DD-PBE0 on HSE06 geometries gives substitutional Si on the Al site adjacent to substitutional S on the N site in 2H-aluminum nitride (charge +1, spin 1/2, about Cs symmetry, nucleus: Al with 4 N at 1.88 to 1.91 Å, 3.17 Å from the atom with the most spin, mean of 2 alike) (remark: the isotropic part lacks core polarization) an isotropic ²⁷Al HFCC of 19.1 MHz and a ²⁷Al anisotropic hyperfine constant b (A∥ = a + 2b) of 1.41 MHz. DFT-HSE06 predicts that substitutional Zn on the Al site adjacent to substitutional Hf on the Al site in alpha-alumina (charge -1, spin 1/2, about C1 symmetry, nucleus: Al with 6 O at 1.85 to 2.00 Å, 3.52 Å from the atom with the most spin) (remark: the isotropic part lacks core polarization) has an isotropic ²⁷Al HFCC of 25.1 MHz and a ²⁷Al anisotropic hyperfine constant b (A∥ = a + 2b) of 1.37 MHz.